{"compound": "P21/c Hf0.5Zr0.5O2 co-doped with 3.12% La and 3.12% Gd on the cation sublattice, charge-compensated by vacancies on 1.56% of O sites", "system": "stress-free, one quasi-random Hf15Zr15LaGdO63 cell", "method": "r2SCAN+rVV10", "remark": "not checked against measurements", "energy relative to the polar Pca21 phase [meV per formula unit]": -18.9}
{"compound": "α-alumina", "system": "Au_Al center, charge 0, spin 1, about C3 symmetry, nucleus: O with 3 Al at 1.82 to 1.95 Å and 1 Au at 2.06 Å, 2.06 Å from the atom with the most spin, mean of 3 alike", "method": "HSE", "net p spin on the atom (in its PAW sphere) [electrons]": 0.138}
{"compound": "bare Rh(111)", "system": "surface Rh atom (bonded to 9 Rh, and to I of the adsorbate; 0.1 Å above the adsorbate-free surface's top heavy atom; one of 3 alike) beside reacted HI (split into I (on Rh) and H (on Rh)), coverage 1.01 per nm²", "method": "r2SCAN ΔSCF on r2SCAN+rVV10 geometries", "remark": "its lab check passed, but had no case like this; other products may be lower", "core-level Rh 3d5/2 binding energy (from the Fermi level, calibrated to one measured line) [eV]": 306.88, "core-level Rh 3d5/2 binding-energy shift (relative to the substrate's own line) [eV]": -0.34, "initial-state part of the Rh 3d5/2 shift (relative to the substrate's own line) [eV]": -0.43, "final-state (screening) part of the Rh 3d5/2 shift (relative to the substrate's own line) [eV]": 0.09}
{"compound": "O_i at the asymmetric Σ17 61.9° (1 -5 5)/(-7 -1 1) GB in fluorite CoSi2", "system": "site ranked 70 of 77 from the most stable by a learned potential, 0.99 solute atoms per nm²", "method": "GGA-PBEsol", "remark": "not checked against measurements; may depend on the cell's size", "segregation energy from its most stable site in bulk CoSi2 (negative if bound) [eV]": 0.82}